Calculated properties

cubic Cu1 In1 Rh1 Sc1 (F-43m) by r²SCAN → formation energy -0.57 eV/atom
triclinic F5 H2 Hg1 (P1) by r2SCAN+rVV10 → formation energy -1.42 eV/atom
La2MgGe2 (P4/mbm) by r²SCAN → formation energy -0.85 eV/atom
Ga2AmSe4 (Cccm) by r2SCAN+rVV10 → formation energy -1.11 eV/atom
RbPdAuCl6 (Cm) by r2SCAN+rVV10 → formation energy -0.96 eV/atom
tetragonal Al4 La1 Y3 (P4/mmm) by r²SCAN → formation energy -0.41 eV/atom
orthorhombic Cu1 Pt2 Rh1 (Cmmm) by r²SCAN → formation energy -0.12 eV/atom
orthorhombic Ni4 Si2 Sn2 Y3 (Immm) by r²SCAN → formation energy -0.69 eV/atom
tetragonal Nb1 Rh2 Si1 (P4/mmm) by r²SCAN → formation energy -0.73 eV/atom
Mn2Nb2O7 (C2/m) by r2SCAN+U → formation energy -2.67 eV/atom
monoclinic Ag1 Bi1 Cl6 Tl1 (C2) by r2SCAN+rVV10 → formation energy -0.99 eV/atom
orthorhombic Bi1 Mg6 Sn3 (Cmc21) by r²SCAN → formation energy -0.14 eV/atom
Ce3Rh2Ge2 (Pbcm) by r²SCAN → formation energy -0.93 eV/atom
cubic Fe1 Ni2 S4 (Fd-3m) by r²SCAN → formation energy -0.52 eV/atom
monoclinic Ag1 Li1 Np1 O5 (C2/c) by r²SCAN → formation energy -1.92 eV/atom
monoclinic Al1 Ge6 La2 (C2/m) by r²SCAN → formation energy -0.53 eV/atom